Calculated properties

[optB88-vdW//rev-vdW-DF2] SiH2I2(ads) → SiHI2(ads) + H(ads) on iPr-dad-precovered (0.6 nm⁻²) Ni/Si-terminated NiSi(111), 1.54 nm² cell, iPr-dad: 1,4-diisopropyl-1,4-diazabutadiene (remark: the same calculation in rev-vdW-DF2 missed its lab check on clean surfaces' barriers; an adsorbed state may be short-lived; a lower path, on which other bonds change too, may exist; further bonds break past the saddle): activation energy from the adsorbed reactant = 1.26 eV
[optB88-vdW//rev-vdW-DF2] the reaction N2H4* → 2 NH2* on Mo(110) precovered with 4.5 N(CH3)2 per nm², 1.12 nm² cell (remark: the same calculation in rev-vdW-DF2 missed its lab check on clean surfaces' barriers; the layer rearranges into a higher form than its reference, and a lower one may exist; the barrier may be too high, as the path starts above the reactants' lowest state): activation energy from the adsorbed reactant = 0.86 eV, reverse activation barrier from the separately adsorbed products = 3.75 eV
[RPBE//rev-vdW-DF2] scission of Ti(CH3)Cl3* into TiCl3* and CH3* on Si-terminated TiSi2 (111) in the C54 structure, precovered with 17.6 Ti atoms per nm², 1.36 nm² cell (remark: the program warned about an electronic state; it may split as it lands): activation energy from the adsorbed reactant = 0.70 eV
[rev-vdW-DF2] surface reaction Rh(CH2CHCH2)(CO)2(ads) → Rh(CO)2(ads) + CH2CHCH2(ads) on NH-covered Rh(211) (7.5 NH per nm²), 1.07 nm² cell (remark: this method missed its lab check on clean surfaces' barriers; the layer rearranges into a higher form than its reference, and a lower one may exist): activation energy from the adsorbed reactant = 0.45 eV, E_TS relative to the gas-phase reactant = -1.76 eV
[rev-vdW-DF2] CH3C(ads) → CH2C(ads) + H(ads) on HfN(100) with mixed Hf/N termination (remark: this method missed its lab check): activation energy from the adsorbed reactant = 0.66 eV
[RPBE//rev-vdW-DF2] reaction Cu(hfac)(cod)* → Cu(cyclo[CCH2CH2CHCHCH2CH2CH])(hfac)* + H* on Al-terminated θ-CuAl2(001) precovered with 13.7 H per nm², 1.83 nm² cell, cod: 1,5-cyclooctadiene, hfac: hexafluoroacetylacetonate (remark: the surface itself rearranges; the layer rearranges into a higher form than its reference, and a lower one may exist; an adsorbed state may be short-lived; it may split as it lands; the barrier may be too high, as the path starts above the reactants' lowest state; may include a further rebuilding of the surface; a lower path, on which other bonds change too, may exist): activation energy from the adsorbed reactant = 3.16 eV
[optB88-vdW//rev-vdW-DF2] reaction Co(EtCp)2* → Co(cyclo[C(CHCH3)CHCHCHCH])(EtCp)* + H* on Si-terminated CoSi2(111) precovered with 4.0 CH3 per nm², 1.49 nm² cell (remark: the same calculation in rev-vdW-DF2 missed its lab check on clean surfaces' barriers; includes a transfer of charge that depends on the cell, and is probably overstated): activation energy from the adsorbed reactant = 1.19 eV
[RPBE//rev-vdW-DF2] reaction Ti(cyclo[CCHCHCHCHCH])(C6H6)* → Ti(C6H6)* + cyclo[CCHCHCHCHCH]* on Si-terminated TiSi(210) (axes b < c < a) (remark: an adsorbate's ring lies on the surface, and has nearly left its metal; the saddle has no imaginary mode on a rigid slab): activation energy from the adsorbed reactant = 0.31 eV